PET-OMat-S (machine-learned potential) predicts that Cd3FeO4 (Fmmm) (remark: not the ground state) has a highest zone-centre vibration of the computed cell of 525.5 cm⁻¹.